DFT (PBEsol) gives polar orthorhombic (Pca21) ZrO2 with Dy on 6.25% of the cation sites and compensating vacancies on 1.56% of the O sites (stress-free, one quasi-random Zr30Dy2O63 cell, single domain, axis 1 the long one and 3 along the polarization as counted from fluorite) (remark: not checked against measurements) an elastic stiffness coefficient c44 (Voigt notation) of 76 GPa, an elastic stiffness coefficient c55 (Voigt notation) of 72 GPa and an elastic stiffness coefficient c66 (Voigt notation) of 106 GPa.